β-Si3N4(0001) surface with 6.0 NH2 and 6.0 NH groups per nm², F atom (in F4H2NW; bonded to W; accepting an H bond from N; one of 3 alike) of the adsorbed product of the step N-WF5* + NH3 → N-WF4(NH2)* + HF (earlier: WF6 binds at N-H and loses F as HF), coverage 0.67 per nm² by r2SCAN on r2SCAN+rVV10 geometries (remark: the product may have lower forms) => Bader atomic charge q(F) in the electronic ground state -0.68 e, Q_Bader of F (final state, incl. core-hole charge) 0.01 e, extra electrons in the adsorbate's Bader volumes with the core hole relative to the ground state (overestimate of charge transfer) 0.22, full span of initial-state F 1s XPS shifts within the set of like atoms (highest − lowest) 0.55 eV